At the DFT-LDA level, InGa2AlO6 (Cm) shows a calculated smallest direct gap of 1.541 eV.